gaseous BHMe, name: hydrido(methyl)boron
functional: ωB97M-V//ωB97X-D3(BJ)
B 2p contribution to the orbital from which the electron is removed in vertical ionisation: 65 %
B 2s contribution to the orbital from which the electron is removed in vertical ionisation: 14 %
H 1s contribution to the orbital from which the electron is removed in vertical ionisation: 10 %
contribution from outside the free atoms' occupied shells to the orbital emptied by vertical ionisation: 7 %
hole-orbital RMS radius (vertical ionisation): 1.4 angstrom

gaseous BCl(NEtMe), name: chloro(ethylmethylamido)boron
functional: ωB97M-V//ωB97X-D3(BJ)
B 2p contribution to the orbital from which the electron is removed in vertical ionisation: 44 %
B 2s contribution to the orbital from which the electron is removed in vertical ionisation: 26 %
Cl 3p contribution to the orbital from which the electron is removed in vertical ionisation: 15 %
contribution from outside the free atoms' occupied shells to the orbital emptied by vertical ionisation: 8 %
hole-orbital RMS radius (vertical ionisation): 1.6 angstrom